Calculated properties

Task: estimate the r2SCAN result for the 13 O atoms (those within 4 Å of the defect) at an O vacancy (charge +2; the missing O was bonded to 2 Ga and 2 Zn; nearest metals Ga at 2.1 Å, Zn at 2.2 Å, Zn at 2.3 Å, Ga at 2.3 Å and In at 3.4 Å) in amorphous InGaZnO<sub>4</sub> cooled from the melt at 3 K/ps (remark: not checked against measurements; a learned potential made the glass; without the cell's charged background, about 0.2 eV higher per unit of positive charge).
Answer: mean O 1s ΔBE (initial state, same atoms, defective minus defect-free) 0.42 eV